Simulation summary

Within LDA, a (112̄0)-cut slab of TlCdInBr₆ (≈10 Å thick, Br → Cl substitution at the outermost Br sites) is found to have a calculated VBM–CBM gap of 2.78 eV.